DFT results

formula & symmetry & case & functional & remark & result \\
\hline
MgLuAu2Zn2 & P-3m1 & - & hybrid DFT (HSE06) & - & calculated E_gap 0.00 eV \\
Ca4S3Se & P4/mmm & - & DFT-PBEsol & - & volume per atom 23.1 Å3/atom \\
AlGaTe2 & Cm & - & HSE06+D3(BJ) & - & volume per atom 29.0 Å3/atom \\
Ca2NiPt3 & R-3m & - & hybrid DFT (HSE06) & - & calculated E_gap 0.00 eV \\
WPtAu & I4mm & at the lattice parameters of WPtNi & HSEsol & - & calculated E_gap 0.00 eV \\
CsRbPb2Br6 & Pmn2_1 & - & DFT (r2SCAN) & - & mass per unit volume 4.958 g cm⁻³; average nearest-neighbour interatomic distance 3.103 angstrom; unit cell dimension a 4.597 angstrom; unit-cell edge length b 9.701 angstrom; c-axis lattice parameter 16.70 angstrom; average distance between Cs and its 9 nearest neighbours 3.761 angstrom \\
In3AlO6 & R3 & - & MACE-MPA-0 (machine-learned potential) & - & bulk elastic modulus 165 GPa \\
MnCoZn4 & P4/mmm & -3% uniaxial strain along [100], other dimensions held & PET-OMat-S (machine-learned potential) & without LO-TO splitting & highest optical phonon frequency at Γ 249 cm^-1 \\
Ti3NbIn2 & P4/mmm & at 10 GPa & SOGGA11 & without LO-TO splitting & highest optical phonon frequency at Γ 259 cm^-1 \\
Mn2Ge2STe3 & R3m & - & N12 & not the ground state & magnetic moment 1.04 μB/atom \\
RbCsAg4P2 & I-4m2 & - & PET-OMat-S (machine-learned potential) & - & volume per atom 33.7 Å3/atom \\
arsenopyrite-type iridium pernitride & - & +0.75% [100] uniaxial strain & hybrid DFT (HSE06) & - & d_max from N to its first coordination shell 1.416 angstrom; mean strain normal to the load axis -0.135 % \\